Calculated properties

Task: estimate the transition-state theory on optB88-vdW//r²SCAN+rVV10 (no better than guessing on published processes) result for the initial uptake of HfCl4 with no inhibitor on clean (001) surface of C54-phase TiSi2 compared with an amorphous SiO2 surface bearing 4.1 OH/nm² (precursor supplied at 10 Pa) (remark: r2SCAN+rVV10 missed its lab check on sticking probabilities; first steps on ideal surfaces, not a film's selectivity; one patch of a glass that a learned potential made; the slab has a lower form; this approach missed its lab check on selectivity; uptake on TiSi2(001) may be too high).
Answer: log₁₀ of the uptake-rate ratio of TiSi2(001) to SiO2 at 150 °C 0.0, log₁₀ of the uptake-rate ratio of TiSi2(001) to SiO2 at 250 °C 0.0 and log₁₀ of the uptake-rate ratio of TiSi2(001) to SiO2 at 350 °C 0.1